Simulation summary

Within r²SCAN, a LaSi<sub>2</sub> contact to AlP (110) is found to have a specific interfacial energy of 0.474 J m⁻².
Within r2SCAN+rVV10, a film of ZrSi<sub>2</sub> (001) (Cmcm) on SrMg<sub>2</sub>Bi<sub>2</sub> (10-11) (P-3m1) (remark: this method failed a lab check: work of separation) is found to have a work of separation of 0.899 J m⁻².
the RbHoS<sub>2</sub> (10-11) (R-3m)/Si (100) (Fd-3m) heterointerface was studied in r2SCAN+rVV10 with HSE06 band edges (remark: 4f levels left out), where its VBO (film relative to the substrate) equals -1.74 eV and its CBO (film relative to the substrate) equals 0.303 eV.
the BaS (100) (Fm-3m)/Te<sub>2</sub>SO<sub>7</sub> (010) (Pmn2<sub>1</sub>) heterointerface was studied in r2SCAN+rVV10 with HSE06 band edges, where its VBO (film relative to the substrate) equals 3.89 eV and its CBO (film relative to the substrate) equals 2.13 eV.
the Sb (0001)–monolayer PtSe<sub>2</sub> interface was studied in r2SCAN+rVV10 with HSE06 band edges (remark: this method failed a lab check: a barrier's change between two contacts, against spectra), where its n-type SBH equals 0.414 eV and its p-type SBH equals 1.33 eV.
monolayer PtTeS stacked on monolayer Mo<sub>0.75</sub>W<sub>0.25</sub>Se<sub>2</sub> was studied in r2SCAN+rVV10, where its interface binding energy equals 16.5 meV/Å², its d<sub>interlayer</sub> equals 3.34 Å and its interfacial dipole equals 0.229 eV.
the LaCuO<sub>2</sub> (11-20) (R-3m)/TlI (001) (Cmcm) heterointerface, coincidence cell 2 was studied in r2SCAN+rVV10 with HSE06 band edges, where its VBO (film relative to the substrate) equals -0.139 eV and its CBO (film relative to the substrate) equals 1.43 eV.
Within r2SCAN+rVV10 with HSE06 band edges, the AgSbF<sub>6</sub> (110) (Ia-3)/GaAs (110) (F-43m) heterointerface is found to have a VBO (film relative to the substrate) of -2.78 eV and a CBO (film relative to the substrate) of -0.747 eV.
Within r2SCAN+rVV10, a film of Mo (110) (Im-3m) on MoTe<sub>2</sub> (001) (P2<sub>1</sub>/m) is found to have a work of separation of 1.73 J m⁻², a shortest distance across the interface of 2.65 Å and a junction contact potential of -0.180 eV.
a film of BaMoO<sub>4</sub> (001) (I4<sub>1</sub>/a) on AgLaOS (001) (P4/nmm) was studied in r2SCAN+rVV10, where its shortest distance across the interface equals 2.38 Å and its interfacial dipole equals -0.348 eV.
Within r2SCAN+rVV10 with HSE06 band edges, the AlGaAs<sub>2</sub> (112) (P-4m2) [zincblende (110)]/Si (100) (Fd-3m) heterointerface, coincidence cell 4 is found to have a VBO (film relative to the substrate) of -0.175 eV and a CBO (film relative to the substrate) of 0.459 eV.
the CaCd<sub>2</sub>Sb<sub>2</sub> (0001) (P-3m1)/CdTe (111)B (F-43m) heterointerface was studied in r2SCAN+rVV10 with HSE06 band edges, where its VBO (film relative to the substrate) equals 1.45 eV and its CBO (film relative to the substrate) equals 0.737 eV.
the AlSb/AlAs<sub>0.1875</sub>Sb<sub>0.8125</sub> heterojunction, pseudomorphic on AlAs<sub>0.1875</sub>Sb<sub>0.8125</sub>(001) was studied in HSE06 + SOC, where its CBO (second layer relative to the first layer) equals -0.0487 eV, its VBO (first layer relative to the second layer) equals 0.145 eV, its calculated bandgap of the first layer equals 1.40 eV and its calculated bandgap of the second layer equals 1.49 eV.
the InN (0001)B (P6<sub>3</sub>mc)/Li<sub>2</sub>CeN<sub>2</sub> (0001) (P-3m1) heterointerface, coincidence cell 2 was studied in r2SCAN+rVV10 with HSE06 band edges, where its VBO (film relative to the substrate) equals -0.688 eV and its CBO (film relative to the substrate) equals -2.68 eV.
Within HSE06 + SOC, the Si<sub>0.59375</sub>Ge<sub>0.40625</sub>/Si<sub>0.375</sub>Ge<sub>0.625</sub> heterojunction, pseudomorphic on Si(001) is found to have a CBO (second layer relative to the first layer) of 0.0902 eV, a VBO (first layer relative to the second layer) of -0.229 eV, a calculated bandgap of the first layer of 0.831 eV and a calculated bandgap of the second layer of 0.693 eV.
TiAl<sub>2</sub> (Pnma, No. 62) was studied in r²SCAN, where its E<sub>f</sub> equals -0.44 eV atom⁻¹.
Within r2SCAN+rVV10, a film of Zn (0001) (P6<sub>3</sub>/mmc) on AgGaSe<sub>2</sub> (101) (I-42d) (remark: this method failed a lab check: work of separation) is found to have a work of separation of 0.792 J m⁻².
Within r2SCAN+rVV10, Ru (0001) on top of rock salt-structured MgO (110) is found to have a vertical distance across the interface of 2.16 Å.
a film of Zr (0001) (P6<sub>3</sub>/mmc) on Cu<sub>2</sub>SiSe<sub>3</sub> (010) (Cc) was studied in r2SCAN+rVV10 (remark: this method failed a lab check: work of separation), where its work of separation equals 2.83 J m⁻².
a film of LaZn (110) (Pm-3m) on CdZnTe<sub>2</sub> (100) (P-4m2) [zincblende (110)] was studied in r2SCAN+rVV10 (remark: this method failed a lab check: work of separation), where its work of separation equals 1.44 J m⁻².
Within r2SCAN+rVV10, a film of ZrGe<sub>2</sub> (010) (Cmcm) on Ru (10-10) (P6<sub>3</sub>/mmc) is found to have a shortest distance across the interface of 2.55 Å.
RuAl (110) on top of C-ended ζ-Fe2N-structured W<sub>2</sub>C (110) was studied in r2SCAN+rVV10, where its work of separation equals 3.80 J m⁻², its adhesion energy W<sub>ad</sub> (capped at twice the metal's surface energy) equals 3.80 J m⁻², its wetting angle θ equals 66.1 deg and its vertical distance across the interface equals 1.79 Å.
Within r2SCAN+rVV10 with HSE06 band edges, the GeTe (11-20) (R3m)/CaGeN<sub>2</sub> (100) (I-42d) heterointerface is found to have a VBO (film relative to the substrate) of 1.46 eV and a CBO (film relative to the substrate) of -1.85 eV.
Within r2SCAN+rVV10, P63/mmc Hf(10-11) on P213 RhSi(111), fit 3 is found to have a work of separation of 4.94 J m⁻², a shortest distance across the interface of 2.55 Å and a junction contact potential of -0.661 eV.